Computed values

r2SCAN+rVV10 gives B1 terbium antimonide an ε$_1$ at 633 nm of 7.9 and an imaginary part of the dielectric constant at a wavelength of 633 nm of 12. r2SCAN+rVV10 gives RbBiMgTe$_3$ [#11] a hole mass along the b-axis of 0.32 m_e, a hole effective mass at 5° from the a axis of 1.4 m_e and a valence-band hole effective mass at an angle of 5° to the reciprocal axis c* of 14 m_e. r2SCAN+U gives Ni$_3$Sn(PO$_4$)$_4$ [#6] a zz component of the Sn electric-field-gradient tensor in its principal axis system of 7.76 ×10²¹ V/m² and a Sn quadrupolar asymmetry parameter η$_Q$ of 0.72. DFT (r2SCAN) predicts that RuAsO4 [I41md] has a density of states at the Fermi level of 0.088 per eV per atom. r2SCAN+rVV10 gives SrGe2F6 [C2/m] a zz component of the Sr electric-field-gradient tensor in its principal axis system of -4.29 ×10²¹ V/m², a Sr quadrupolar asymmetry parameter η$_Q$ of 0.34, a Sr quadrupolar coupling constant C$_Q$ (absolute value) of 31.7 MHz, a highest-frequency Sr NQR line of 5.23 MHz, a zz component of the Ge electric-field-gradient tensor in its principal axis system of -17.8 ×10²¹ V/m² and a Ge quadrupolar asymmetry parameter η$_Q$ of 0.25. r2SCAN+U gives RbVOF3 [Pbam] an energy above the ground-state hull of 2 meV/atom and a ρ of 3.61 g/cc. DFT (r2SCAN) gives LaTa(PO4)2(SO4) [Cc] an energy above the ground-state hull of 65 meV/atom, an atomization energy per atom of 5.85 eV/atom, a ρ of 3.75 g/cc and a formation energy with SOC of -2.568 eV/atom. DFT (r2SCAN) gives CaPdAs2 [Cmcm] a mean Bader charge on calcium atoms of 1.46 e, a mean Bader charge on palladium atoms of -0.44 e and a mean Bader charge on arsenic atoms of -0.51 e.